DFT results

When cubic CsRbNbVN₄ (F-43m) is calculated with BEEF-vdW (remark: doubtful: the cell and its end members may not have kept one structure), the CsRbV₂N₄–CsRbNb₂N₄ mixing energy (F-43m endmembers as reference) is 5.178 meV per atom.